Simulation summary

Formula; Symmetry; System; Theory; Remark; Result
pristine Mo(110); -; "C atom (in C2H6N; bonded to 3 H and N; one of 2 alike) of reacted Mo(NtBu)2(NMe2)2 (split into C10H24MoN3 (on Mo) and C2H6N (on Mo)), coverage 0.65 per nm²"; PBEsol ΔSCF on r2SCAN+rVV10 geometries; "its lab check passed, but had no case like this; other products may be lower"; C 1s core-level binding energy relative to EF (calibrated against one experimental peak) 285.40 eV
gas-phase protolysis CuCl + (CH3)2NNH2 → Cu(CH3N(CH3)NH) + HCl; -; -; collision-limit rate theory on ωB97M-V//ωB97X-D3(BJ); "this method missed its lab check on rates; no saddle was found, and the real rate may be far lower; the pair may be trapped as a complex"; "common logarithm of an upper bound on the second-order rate coefficient in cm³ molecule⁻¹ s⁻¹ at 100 °C in the infinite-pressure limit -27.2; common logarithm of an upper bound on the second-order rate coefficient in cm³ molecule⁻¹ s⁻¹ at 200 °C in the infinite-pressure limit -23.5; common logarithm of an upper bound on the second-order rate coefficient in cm³ molecule⁻¹ s⁻¹ at 300 °C in the infinite-pressure limit -21.1; common logarithm of an upper bound on the second-order rate coefficient in cm³ molecule⁻¹ s⁻¹ at 400 °C in the infinite-pressure limit -19.4"
Re on W's site beside an adatom of H in free-standing monolayer 2H-WSe2; -; -; r2SCAN+rVV10 with spin–orbit coupling; "the same atoms are lower as another defect; such values missed their lab check"; "charge-state transition level (0/−) referenced to the VBM 1.70 eV; charge-state transition level (0/−) under the CBM -0.29 eV; CTL (0/-1) w.r.t. vacuum -3.38 eV"
transition state of the gas-phase reaction Hf(CH3)2Cp2 + HOSiH2OSiH2OH → Hf(OSiH2OSiH2OH)(CH3)2Cp + CpH; -; "singlet path; second reactant: a molecular model of a pair of neighbouring silanols; surface modeled: silica"; ωB97X-D3(BJ); another of the model's groups binds in the highest saddle, which may lie too low; "d(Hf–C) of the breaking bond 3.36 Å; breaking-bond Hf-C MBO 0.26; d(H–O) of the breaking bond 1.18 Å; breaking-bond H-O MBO 0.40; Hf···O separation in the nascent bond 2.18 Å; MBO(Hf···O) for the bond being formed 0.52"
the aqueous cleavage of the Si-O bond of SiH(SiH3)2-OH (a cluster model of silicon) by H3PO4; -; 3 further explicit waters, etchant at 1 mol/L, direct path with no adduct; ωB97M-V/C-PCM//B3LYP-D4; this method missed its lab check; "ΔG‡ at 25 °C (maximum rise in G from the reactants or any prior minimum) 61.9 kJ/mol; log10 k (Eyring, per bond, k in s⁻¹, 25 °C, 1 M etchant) 2.0"
bond-cleaving attack of water, assisted by F⁻, on the Si–N bond of the Si3N4 cluster model SiF3-NHSiH3 in the aqueous phase; -; 3 further explicit waters, etchant at 1 mol/L, associative path; PBE0-D3(BJ)/SMD//B3LYP-D4; "this method missed its lab check; another path, with a much lower barrier, may be taken instead; ωB97M-V's Si-N barriers are far below those from measured etch rates"; "ΔG‡ at 25 °C (maximum rise in G from the reactants or any prior minimum) 67.0 kJ/mol; log10 k (Eyring, per bond, k in s⁻¹, 25 °C, 1 M etchant) 1.1"
fragmentation Ta(HBr)NBr(a) → TaNBr(a) + HBr(a) on (10-11)-oriented ε-TaN with nitrogen termination; -; -; r2SCAN+rVV10//rev-vdW-DF2; this method puts whole depositions too far uphill; ΔrE for separately adsorbed species -0.36 eV
Cu; Fm-3m, #225; Cu-site P at the (111) ISF; r2SCAN; not checked against measurements; E_seg at the site nearest the fault plane, negative for binding -0.138 eV
clean Ge(100)-p(2×2) surface with asymmetric dimers; -; "N atom (in C9H24HfN3; bonded to 2 C and Hf, and to Ge of the surface; one of 2 alike) of the adsorbed product of the step Hf(NEtMe)4 → Hf(NEtMe)3* + NEtMe*, coverage 0.78 per nm²"; HSE06 ΔSCF on r2SCAN+rVV10 geometries; "its lab check passed, but had no case like this; the product may have lower forms"; N 1s core ionization energy (relative to the vacuum level of the surface with no adsorbate, calibrated using one experimental peak) 403.68 eV
3C-SiC (space group F-43m) with 1.56% of the C atoms replaced by Ge (7.6×10²⁰ cm⁻³); -; periodic array of neutral dopants, at the undoped r2SCAN lattice, no spin-orbit coupling; LAK on r2SCAN geometries; "not checked against measurements; the valence band edge is ill-defined"; "calculated mean energy of the second-lowest impurity band in the gap (above the valence band edge) 0.38 eV; calculated bottom of the second-lowest impurity band in the gap (above the valence band edge) 0.21 eV; calculated top of the second-lowest impurity band in the gap (above the valence band edge) 0.51 eV; filling of the second-lowest impurity band in the gap 100 %; share on Ge of the second-lowest impurity band in the gap 24 %; share on Ge's neighbors of the second-lowest impurity band in the gap 17 %"
OH-terminated 4H-SiC(0001) (one OH per surface Si atom); -; "band of the Si-O stretch of OH bonded to Si (mixed with the motion of the slab's own bonds; the higher in wavenumber of 2 such; one mode per cell), 1.0 nm² cell"; rev-vdW-DF2; an idealized termination; harm. freq. 910 1/cm
isolated neutral B–As atom pair; -; lowest electronic state found, the interaction energy over the bare nuclei's repulsion; scalar-relativistic r2SCAN; not checked against measurements; "screening function at an interatomic distance of 0.35 Å 0.143; screening function at an interatomic distance of 0.4 Å 0.118; screening function at an interatomic distance of 0.45 Å 0.0951; screening function at an interatomic distance of 0.5 Å 0.0766; screening function at an interatomic distance of 0.6 Å 0.0508; screening function at an interatomic distance of 0.7 Å 0.0350"
NbP; I41md, #109; isolated 0.5 nm thick (100) slab, 3 atomic layers; PBEsol on rescaled r2SCAN geometries; this method missed its lab check on elements' work functions; work function 4.58 eV
gaseous [(TaCl5)2]⁺; -; doublet, cation of: tantalum pentachloride dimer; ωB97X-D3(BJ); -; "r(Ta-Ta) 3.858 Å; shortest tantalum–chlorine distance 2.229 Å"
a shorted capacitor of tetragonal (P4mm) PbTiO3 (001) between Pt(001) electrodes; -; 17 cation planes thick, ending in PbO, fcc Pt strained to fit the film, single domain, with Ba in place of all the outermost cations at its top interface; LDA on r2SCAN+rVV10 geometries; "not checked against measurements; an interface reacted"; ΔE (Pup state minus P_down state) -0.19 J/m^2
wurtzite ZnO; P63mc; vacancy of O, net spin 1 μB at charge +1 and 0 μB at charge 0; HISS + one-dimensional multiphonon theory with HSE06 coupling; "one charge is never the lowest (negative U); other routes probably dominate; such values missed their lab check badly, and real capture can be far faster"; hole trapping cross-section at room temperature, direct multiphonon mechanism, trap charge 0 before capture 1.8e-20 cm²
aqueous-phase Si-C bond scission by acidic hydrolysis (H3O⁺) in the Si(OH)3-CH2SiH3 cluster model of SiC or SiCO; -; 2 further explicit waters, etchant at 1 mol/L, dissociative path; ωB97M-V/SMD//B3LYP-D4; "this method missed its lab check; probably too high, as the hydronium must stay beside the bond"; "electronic energy of the reactant complex relative to the isolated reactants -37.9 kJ/mol; electronic energy of the first transition state relative to the separated reactants (H transfer) 98.4 kJ/mol; electronic energy of the first intermediate relative to the separated reactants (with the bond whole) 75.8 kJ/mol; electronic energy of the second intermediate relative to the separated reactants (with the bond broken and nothing in its place) 53.9 kJ/mol; electronic energy of TS3 (Si–O bond formation) relative to separated reactants 66.8 kJ/mol; electronic energy ΔE of the product complex referenced to the free reactants -100.2 kJ/mol"
O_i in amorphous InGaZnO4 with a low mass density of 5.53 g/cm³; -; at a site where it rests at charge 0 as a peroxide ion, with O bonded to In at 2.29 Å, In at 2.29 Å, and O bonded to In at 2.12 Å, In at 2.22 Å, In at 2.31 Å; HSE06 (relaxed in HSE06); "a learned potential made the glass; not checked against measurements, and a related check on crystals missed; one site in one model"; effective electron correlation energy (U) -0.35 eV
gaseous methylgallium (GaMe); -; Ga atom (bonded to C), isolated molecule; RPBE ΔSCF on r2SCAN+rVV10 geometries; its lab check passed, but lacked some of these elements; XPS shift ΔEB of Ga 2p3/2 relative to Ga with 3 C neighbours in trimethylgallium vapour 1.18 eV
*MoO2I2 → *MoOI2 + *O on Mo5Si3(110) (Si-terminated); -; -; harmonic transition-state theory on rev-vdW-DF2; "this method missed its lab check on barriers; it probably has a faster way to split"; "log10 of the forward rate constant in s⁻¹ at 200 °C 9.0; log10 of the forward rate constant in s⁻¹ at 300 °C 9.6; log10 of the forward rate constant in s⁻¹ at 400 °C 10.0; lg(k_rev/s⁻¹) at 300 °C, site-normalised, unit coverages 0.8; log10 of the reaction probability per incident gas molecule at 300 °C 0.0"
Nb2Se3; P21/m, #11; r2SCAN structure, axes b < a < c; HSE06 + Boltzmann transport with a constant relaxation time; "the same calculation in r2SCAN missed its lab check on Hall coefficients for a constant mean free path; a component's sign depends on the scattering that is assumed; so anisotropic that a polycrystal's value can lie far from the mean"; ordinary Hall coefficient R0 in the weak-field limit at 295 K, averaged over directions (negative for electron-like carriers) 2.62 ×10⁻¹⁰ m³/C
superlattice of alternating rutile TiO2 and SnO2 layers in the (001) orientation; -; 1 and 1 cation planes in turn, stress-free, space group Cmm2, the ideal rutile cell's axes a ≤ b, single domain at 0 K and fixed strain; PBEsol; "the same calculation in r2SCAN+rVV10 missed its lab check; undoped rutile TiO2 comes out much too soft"; "orientationally averaged static dielectric constant 29.2; total (electronic + ionic) out-of-plane dielectric constant 42.4; static dielectric constant along a 22.6; zero-frequency dielectric constant for E ∥ b 22.6; static permittivity parallel to the c axis 42.4"
NiSi(010) without adsorbates, in the Pnma convention that takes b as the shortest axis; -; "reaction HfCl4 → HfCl3* + Cl* at a full inhibitor layer of butanethiol (bound by BuSH → C4H9S* + H*; 4.4 per nm²), less one molecule per cell,, 1.13 nm² cell, gas at 10 Pa"; transition-state theory on optB88-vdW//r2SCAN+rVV10; "not checked against measurements; a higher saddle may lie on the way; other bonds change too; the product can fall back, so it assumes a further step that takes 1 s; the reference layer relaxed to a lower form; the slab has a lower form; with estimated vibrations"; "log10 of the net turnover frequency in s⁻¹ at 150 °C, neglecting competing reactions -6.8; log10 of the net turnover frequency in s⁻¹ at 250 °C, neglecting competing reactions -6.9; log10 of the net turnover frequency in s⁻¹ at 350 °C, neglecting competing reactions -7.8"
Si2N2O (amorphous); -; reaction Si-N + NH3 → Si-NH2 + H-N of one molecule with one Si-N bond, at one 1.76 Å bond picked for a low transition state, with the attacked Si bonded to 2 O and 2 N, and the leaving N to 3 Si at angles of 116° and 130° to the bond, with the molecule beside it, before it reacts; r2SCAN+rVV10; a learned potential made the glass; "Bader effective charge of the Si being attacked 3.21 e; Bader charge of the leaving nitrogen -2.31 e; Bader charge q of the N from the incoming molecule -1.43 e; Bader charge on the transferred H atom 0.52 e"
the Σ41 (338)[1-10] symmetric tilt grain boundary in bcc Nb; -; -; r2SCAN; this method missed its lab check; "grain boundary formation energy 0.932 J/m^2; interfacial excess volume per unit area 0.19 Å"
α-quartz SiO2; P3221, #154; vacancy-As pair (V(Si)–As(Si)), charge -3; r2SCAN; -; "mean Bader charge on 2 O atoms at 4.6 Å from the defect centre -1.58 e; net atomic charge from Bader analysis for one O atom 5.0 Å from the center of the defect -1.37 e; net atomic charge from Bader analysis for one O atom 5.2 Å from the center of the defect -1.38 e; net atomic charge from Bader analysis for one O atom 5.5 Å from the center of the defect -1.40 e; net atomic charge from Bader analysis for one O atom 5.9 Å from the center of the defect -1.60 e; net atomic charge from Bader analysis for one Si atom 5.9 Å from the center of the defect 3.18 e"
interstitial N at the coincidence interface of NiAl(110) with bcc Ta(110); -; one solute atom per 0.70 nm², matched at 2:3 surface cells, rotated by 0°, Ta strained by 0.1% and 0.1%; PBEsol; "the same calculation in r2SCAN missed its lab check; an idealized interface, with no sites tried inside the Ta; the conductor would break within itself first"; solute-induced change in the work of separation per solute atom in the Rice-Wang model, solute on the Ta side after fracture (negative = embrittling) -0.44 eV
the gas-phase dissociative ionization e⁻ + InH2Ph → InH2⁺ + Ph + 2 e⁻; -; -; r2SCAN-D4//ωB97X-D3(BJ); not checked against measurements; 0 K thermochemical limit for the reaction 9.69 eV
amorphous In-Ga-Zn oxide (In:Ga:Zn = 1:2:1); -; "O atom (neighbours Ga at 1.86 Å (which has 5 O), Zn at 1.91 Å (4 O), In at 2.06 Å (5 O); 2.53 Å from the defect) at an O vacancy (charge +2; the missing O was bonded to 1 In and 2 Ga; nearest metals In at 1.8 Å, Ga at 1.9 Å, Ga at 2.2 Å, Ga at 3.5 Å and Zn at 3.7 Å), 1 eV broadening, energy scale calibrated to ZnO's measured peak"; r2SCAN with half a core hole; "not checked against measurements; a learned potential made the glass; includes a lasting rearrangement of the glass"; "oxygen K-edge photoabsorption cross section at peak 1 of 6 0.83 Mb; O K-edge XANES peak height (absolute cross section, 2nd of 6 peaks) 0.80 Mb; σ_peak (O K-edge XAS, peak 3 of 6) 0.82 Mb; O K-edge XAS peak cross-section (peak 4 of 6) 0.89 Mb; O K-edge XAS peak cross-section (peak 5 of 6) 0.72 Mb; O K-edge XAS peak cross-section (peak 6 of 6) 0.41 Mb"
Lu2Ir3Si5; Ibam; r2SCAN structure, axes c < a < b; r2SCAN with spin–orbit coupling; -; mean Fermi velocity vF 3.16 ×10⁵ m/s
F migration (inward) at NiSi2(111) (Si termination); -; 2.0 F atoms/nm², from its most stable site on the surface to that up to 2.58 Å deep; r2SCAN+rVV10 + harmonic transition-state theory on rescaled rev-vdW-DF2 geometries and vibrations; "not checked against measurements; a whole plane shifted sideways, so it may depend on the slab's size; a lower route may have been missed"; "log₁₀ k (T = 200 °C, k in s⁻¹) -40.7; log₁₀ k (T = 300 °C, k in s⁻¹) -31.5; log₁₀ k (T = 400 °C, k in s⁻¹) -25.0"
amorphous TiO2 with 4.1 OH per nm²; -; "reaction O-H* + Ru(tmm)(CO)3 → O-Ru(CO)3(tmm·H)* (Ru(tmm)(CO)3 = tricarbonyl(trimethylenemethane)ruthenium) at a full inhibitor layer of pyridine (bound by pyridine + H* → C5H6N*; 1.4 per nm²), less one molecule per cell,, 1.46 nm² cell"; ωB97M-V//r2SCAN+rVV10; "not checked against measurements; one patch of a glass that a learned potential made"; "apparent barrier (transition state vs. separated reactants) 0.45 eV; activation energy from the adsorbed state 1.14 eV; reaction energy with the products still adsorbed, referenced to the separated reactants -0.99 eV"